Computed values

crystal; system; theory; remark; harmonic frequency [cm-1]; harmonic wavenumber after deuteration (H → D) [cm-1]
amorphous SiO₂ with 4.1 OH/nm²; band of the O-H stretch of weakly hydrogen-bonded OH bonded to Si (one mode per cell) at the reacting site after the step O-H* + SiH3(NiPr2) → O-SiH3* + HNiPr2, simulation cell of 1.5 nm²; r2SCAN+rVV10; "such values missed their lab check in r2SCAN+rVV10; one small patch, and a learned potential made the glass; the product may have lower forms"; 3753; 2734